Calculated properties

When the (10-17) surface of Li2CaMg2GeTe2 (R-3m) is calculated with r2SCAN+rVV10, the surface energy is 0.62 J/m2.

We ran PBEsol on the (110) cubic HfZn surface (Pm-3m) and found that its surface energy is 2.00 J/m2.

When the (10-12) trigonal GaCrS3 surface (P31c) is calculated with r2SCAN+rVV10 (remark: perhaps lowered by a distortion), the surface energy is 0.83 J/m2.

We ran r2SCAN+rVV10 on the (0001) trigonal C17H23 surface (P-3) and found that its surface energy is 0.04 J/m2.

When the (010) orthorhombic SrO3 surface (Aea2) is calculated with r2SCAN, the surface energy is 0.58 J/m2.

When the (001) tetragonal Ru3Pt2 surface (P4/nmm) is calculated with r2SCAN, the surface energy is 1.77 J/m2.

We ran r2SCAN on the (001) surface of PrRuGe2 (Cmcm) and found that its surface energy is 1.11 J/m2.

We ran r2SCAN on the (001) tetragonal Ca4Sc2Ir3O4 surface (I4/mmm) and found that its surface energy is 0.74 J/m2.

When the (112) double perovskite La2NiTiO6 surface is calculated with r2SCAN (remark: perhaps lowered by a distortion), the surface energy is 1.20 J/m2.

When the (111) surface of Ag5Ta4O12 (F-43m) is calculated with r2SCAN, the surface energy is 0.65 J/m2.

We ran r2SCAN+rVV10 on the (100) triclinic ZnGa2TeSe3 surface (P1) and found that its surface energy is 0.66 J/m2.

When the (001) monoclinic SbAsO3 surface (Cc) is calculated with r2SCAN+rVV10, the surface energy is 0.13 J/m2.

We ran r2SCAN on the (10-10) hexagonal Dy3Os4Zn5Al7 surface (P63/mmc) (another cut) and found that its surface energy is 1.40 J/m2.

When the (111) cubic Ni7Si surface (P4332) is calculated with r2SCAN, the surface energy is 2.01 J/m2.

We ran r2SCAN+rVV10 on the (110) orthorhombic MgAl2Te3Se surface (Aem2) (remark: perhaps lowered by a distortion) and found that its surface energy is 0.52 J/m2.

We ran r2SCAN on the (211) surface of Ni12Pd4B (Im-3m) and found that its surface energy is 2.07 J/m2.

We ran r2SCAN on the (013) orthorhombic Mo3Ge2Si4 surface (Immm) and found that its surface energy is 2.13 J/m2.

When the (010) surface of PbCdBr4 (P212121) is calculated with r2SCAN+rVV10, the surface energy is 0.28 J/m2.

We ran r2SCAN on the (105) tetragonal Fe4Co surface (I4/mmm) and found that its surface energy is 2.66 J/m2.

When the (10-14) rhombohedral CaTiO3 surface (R-3) is calculated with r2SCAN, the surface energy is 1.00 J/m2.

We ran r2SCAN on the (302) tetragonal Ti5Si4 surface (P41212) and found that its surface energy is 2.14 J/m2.

When the (201) monoclinic Bi2SeS2 surface (P21/m) is calculated with r2SCAN+D4 (remark: perhaps lowered by a distortion), the surface energy is 0.27 J/m2.

We ran r2SCAN on the (101) surface of MgNi4As2 (P42/mnm) (no spin) and found that its surface energy is 1.27 J/m2.

We ran r2SCAN on the (11-26) rhombohedral Ti3N surface (R-3c) and found that its surface energy is 2.40 J/m2.

When the (01-11) surface of Zn2Al (P-3m1) is calculated with r2SCAN, the surface energy is 0.68 J/m2.

When the (001) surface of KGd(CO3)2 (C2/c) is calculated with r2SCAN, the surface energy is 0.41 J/m2.

We ran r2SCAN on the (01-15) rhombohedral Sc3Zr3In2 surface (R-3m) and found that its surface energy is 1.60 J/m2.

We ran r2SCAN+rVV10 on the (101) monoclinic K2Ge2SiO7 surface (P21) and found that its surface energy is 0.82 J/m2.

When the (20-1) brannerite-type MgV2O6 surface is calculated with r2SCAN+U+rVV10, the surface energy is 1.07 J/m2.

We ran LDA on the (100) cubic La7Hf surface (Fm-3m) and found that its surface energy is 0.90 J/m2.

We ran r2SCAN on the (112) orthorhombic Mn2B surface and found that its surface energy is 2.49 J/m2.

We ran r2SCAN on the (10-12) trigonal LaAlWO6 surface (P-31c) and found that its surface energy is 0.99 J/m2.